Simulation summary

Within r2SCAN, Nb2In2C (No. 166) is found to have a density of 8.00 g/cm³, a cohesive energy of 5.48 eV/atom and a states at Fermi level of 0.419 per eV per atom.

The (112) surface of D022 VNi3 (spin-paired calculation) was studied in PBE, where its work function equals 4.97 eV.